Computed values

r2SCAN predicts that Mn3Co4Al (space group Im-3m) has a shear modulus of 124 GPa and a Young's modulus of 309 GPa. HSE06 gives Y2CSe (space group R-3m) a calculated band gap of 0.37 eV. LDA gives ScCoSi (space group Pnma) a volume of 13.7 Å³ per atom. r2SCAN+U gives CrV3O6 (space group P1) a bulk modulus of 223 GPa. r2SCAN+rVV10 gives Mg5TeSe4 (space group I-4m2) a net moment of 0.00 μB per atom. r2SCAN predicts that a (001)-oriented Li2Ta3N5 surface (space group C2/m) has a work function of 3.12 eV. r2SCAN+rVV10 predicts that rubidium metaarsenite (RbAsO2) (space group Pbcm) has a bulk modulus of 25 GPa. r2SCAN gives a (101)-oriented Cu2AlBSe4 surface (space group I-4) a surface energy of 0.38 J/m². r2SCAN+DMFT at 600 K with a fixed double counting predicts that CaFe5As3 (space group P2_1/m) has a magnetic ions' share of the states at the poorer edge of the gap by DMFT, taken as 0 if there is no gap or a wide band sets it of 0.00 %. r2SCAN predicts that Sc3Ni8Ag (space group R3m) (remark: the magnetic order is undecided) has a largest atomic moment of 0.13 μB, a magnetisation of 0.05 T, a size of the spin polarisation at Fermi level of 17 % and a lead of parallel spins over the best other order of 0.0 meV per magnetic atom. HSE06 gives BiGeTe3 (space group R-3) a calculated least direct gap of 0.61 eV and a calculated band gap with spin-orbit coupling of 0.06 eV. r2SCAN gives CaRu2GeN (space group Cmcm) a density of 7.08 g/cm³, an energy above competing phases of -8 meV/atom, a cohesive energy of 5.21 eV/atom and a states at Fermi level of 0.51 per eV per atom. r2SCAN predicts that a (11-20)-oriented Ba2SrTeO6 surface (space group R-3) has a surface energy of 1.13 J/m². r2SCAN+rVV10 gives a (100)-oriented alpha-CoSn3 surface a work function of 4.37 eV. r2SCAN+rVV10 predicts that MgCdSn2As4 (space group I-4) has a net moment of 0.00 μB per atom. the RPA on formation and cohesion (on r2SCAN's orbitals) predicts that SeS7 (space group P1) has a cohesive energy by the RPA of 2.66 eV per atom and a formation energy by the RPA of 0.03 eV per atom. PBEsol+DMFT at 600 K, paramagnetic predicts that Cu2NiSiO5 (space group C2/m) has a largest instantaneous local moment along one axis by DMFT of 1.92 μB, a paramagnet's largest lasting local moment along one axis by DMFT of 1.89 μB and a gap of the paramagnet by DMFT of 3.21 eV. r2SCAN gives Tc2FeGa3 (space group P4/mmm) a bulk modulus of 167 GPa. HSE06 predicts that cubic lanthanum aluminium oxide has a net moment of 0.00 μB per atom. r2SCAN gives Ni2MnTe3 (space group P63/mmc) a largest atomic moment of 4.22 μB, a magnetisation of 0.00 T, a size of the spin polarisation at Fermi level of 0.00 % and a lead of parallel spins over the best other order of -44 meV per magnetic atom. LDA gives strontium zirconium selenide (SrZrSe3) (space group Pnma) (compare: mixture) a volume in LDA of 24.11 Å³ per atom and a formation energy in LDA of -1.660 eV per atom. r2SCAN0 gives KLu3F10 (space group Fm-3m) a calculated least direct gap of 10.37 eV, a calculated band gap with spin-orbit coupling of 10.24 eV, a density of 6.92 g/cm³ and an energy above competing phases of -10 meV/atom. r2SCAN+rVV10 predicts that Ca4Sb2Te (space group I-42d) has an energy of formation of -1.44 eV per atom. r2SCAN, under hydrostatic pressure predicts that Sc2TiO5 (space group Cmc21) has a bulk modulus under hydrostatic pressure of 172 GPa.